Calculated properties

At the vdW-DF2 level, La2CoIn (space group Cmcm) (remark: doubtful: it includes the strain energy of another functional's geometry) shows a formation energy of -0.29 eV per atom. At the r²SCAN+D4 level, a neutral Ca vacancy in Ca2HgBr6 (space group C2/m) (27-atom cell, from the pure elements) (remark: doubtful: it includes the strain energy of another functional's geometry) shows a formation energy of 8.62 eV.